DFT results

PdNi3Si4 (Pm) | PBE | V/N 13.0 Å3/atom
trigonal ordered Ga0.5Al0.5Sb (P3m1), +0.5% uniaxial strain along [1-100] | LDA | V/N 28.4 Å3/atom